Calculated properties

compound; space group; case; functional; result
NaP5; Pnma, #62; -; r2SCAN meta-GGA; "density ρ 2.33 g/cc; energy relative to competing phases 10 meV per atom; cohesive energy Ec 3.25 eV per atom"
Ti3AlO; Cmcm; -; r2SCAN meta-GGA; "density ρ 4.52 g/cc; energy relative to competing phases 2 meV per atom; cohesive energy Ec 5.48 eV per atom; DOS at the Fermi level 0.57 per eV per atom"
Mn2ZnN; Cmcm; (110) surface; r2SCAN meta-GGA; surface energy 1.0 J/m²
SrAu2Cd5 (112) surface; Immm, #71; -; r2SCAN meta-GGA; surface energy 0.7 J/m²
SrCu2Se2; P-3m1, #164; -; r2SCAN meta-GGA; net magnetization 0.0 Bohr magnetons per atom
Mn3Ni; I4/mmm, #139; -; r2SCAN meta-GGA; "shear modulus 70 GPa; modulus of elasticity 174 GPa"
antiperovskite Ti3AlN; -; -; r2SCAN meta-GGA; formation enthalpy -1.0 eV per atom
TiCoP; Pnma, #62; -; r2SCAN meta-GGA; "shear modulus 142 GPa; modulus of elasticity 352 GPa"
BaCr2O4; Pmmn, #59; -; r2SCAN+U; "shear modulus 51 GPa; modulus of elasticity 135 GPa"
Sr2ScRuO6; C2/m, #12; -; HSE06 hybrid DFT; atomic volume 13 Å³ per atom
NH4HCO2; Pc, #7; -; r2SCAN+rVV10; net magnetization 0.0 Bohr magnetons per atom
FeCoSi2; P21, #4; -; r2SCAN meta-GGA; "density ρ 6.63 g/cc; energy relative to competing phases -12 meV per atom; cohesive energy Ec 5.08 eV per atom; DOS at the Fermi level 0.14 per eV per atom"